{"compound": "single Al atom adsorbed on a suspended 2H-MoSe2 monolayer", "method": "DFT-HSE06", "remark": "such sites, shapes and spins missed their lab check", "out-of-plane height of Al above the monolayer's outer atomic plane in the 0 charge state [Å]": 1.87, "Bader charge on Al (q = 0) [e]": 0.88, "minimum Al–Se distance for defect charge -1 [Å]": 2.61, "out-of-plane height of Al above the monolayer's outer atomic plane in the -1 charge state [Å]": 1.79, "Bader charge on Al (q = -1) [e]": 0.86}